We ran r2SCAN on the (001) MgScZr surface (space group P4/nmm, no. 129) (13.4 Å thick film) and found that its surface energy is 1.63 J m-2.